{"compound": "loss of one H from SiHOC(CH3)(CHC(CH3)(O))* to form SiOC(CH3)(CHC(CH3)(O))* and H* on ruthenium (10-15)", "method": "harmonic transition-state theory on rev-vdW-DF2", "remark": "this method missed its lab check on barriers; a bond is so stretched that an adsorbate may be little more than its pieces", "log10(k1/s⁻¹), forward step, T = 200 °C": 11.2, "log10(k1/s⁻¹), forward step, T = 300 °C": 11.5, "log10(k1/s⁻¹), forward step, T = 400 °C": 11.7}
{"compound": "cyclo[CCHCH(O)CHCH]* + O* → cyclo[CCCH(O)CHCH]* + OH* on Mo(321)", "method": "harmonic transition-state theory on rev-vdW-DF2", "remark": "this method missed its lab check on barriers", "lg(kf/s⁻¹) at 200 °C, site-normalised, unit coverages": -1.9, "lg(kf/s⁻¹) at 300 °C, site-normalised, unit coverages": 0.8, "lg(kf/s⁻¹) at 400 °C, site-normalised, unit coverages": 2.8, "log10 kb (s⁻¹ per site, unit coverages) at 300 °C": 0.1}